Simulation summary

Within r2SCAN+rVV10, a Mg atom (in C5H5Mg; bonded to 5 C, and to 2 Ru and Al of the surface) of reacted MgCp2 (split into C5H5Mg (on Al and Ru) and C5H5 (on Ru)) on clean RuAl(110) surface (adsorbed at an areal density of 1.00/nm²) (remark: other products may be lower) is found to have a shortest bond length Mg-C of 2.33 Å, a longest bond length Mg-C of 2.36 Å, a shortest bond length Mg-Ru (to the surface) of 2.64 Å, a longest bond length Mg-Ru (to the surface) of 2.94 Å, a bond length Mg-Al (to the surface) of 2.96 Å and a height above the adsorbate-free surface's top heavy atom of 2.3 Å.